rhombohedral scandium gallium indium oxide (ScGaIn$_2$O$_6$) (R3) by DFT (PBE) (remark: doubtful: it includes the strain energy of another functional's geometry) -> mixing energy relative to ScInO$_3$ and GaInO$_3$ in the R3c structure 2.716 meV atom⁻¹